Compound & Space group & System & Theory & Remark & Activation energy for net-transport (non-tracer) diffusion of Nb in the basal plane at 300 °C [eV] & log10[D_Nb (cm² s⁻¹)] for net mass transport, not tracer diffusion, at 100 °C, ⊥ c & log10[D_Nb (cm² s⁻¹)] for net mass transport, not tracer diffusion, at 300 °C, ⊥ c & log10[D_Nb (cm² s⁻¹)] for net mass transport, not tracer diffusion, at 400 °C, ⊥ c \\
\hline
NbSi2 & #180 & Si excess of 0.2 at.% & PBEsol + transition-state theory with r2SCAN vibrations & the same calculation in r2SCAN missed its lab check on diffusion in compounds; a lower path may exist & 4.50 & -64.8 & -43.5 & -37.7 \\